First-principles data

- reaction HCl + Ge(OH)3(NHGeH3) → GeH3(NH2) + GeCl(OH)3 in aqueous solution, undissociated molecules at 1 mol/L in pure water, no explicit solvent: LC-ωPBE-D3(BJ)/SMD//B3LYP-D4 (remark: checked against only a few measurements) reaction free energy at 25 °C -35.7 kJ/mol